Simulation summary

Task: estimate the r²SCAN+rVV10 result for In₂Zn₃K₄Sb₃ (space group P3m1).
Answer: density 4.09 g/cm³, energy above competing phases 58 meV/atom, cohesive energy 2.25 eV/atom and states at Fermi level 0.15 per eV per atom

Q: What does PBE give for Co₂YB₆ (space group Cmmm)?
A: The density is 5.47 g/cm³, the cohesive energy is 6.06 eV/atom and the states at Fermi level is 0.49 per eV per atom.